With DFT-r2SCAN, we obtain for the (112̄0) facet of HfZrCO (space group R3m) (8.1 Å film) (remark: doubtful: it includes the strain energy of another functional's geometry) an E_surf of 2.83 J/m2.
Calculations on the (010) surface of In2O3 (space group Pbcn) (8.4 Å film) with DFT-PBE yield an average nearest-neighbor distance ⟨d_NN⟩ of 2.122 Å, an extent of the slab's atomic coordinates along the surface normal of 7.814 Å and a smallest interatomic separation of 2.032 Å.